crystal & method & volume [Å³/atom] \\
\hline
CuPt-ordered Ga$_{0.5}$Al$_{0.5}$As & PET-OMat-S (machine-learned potential) & 23.7 \\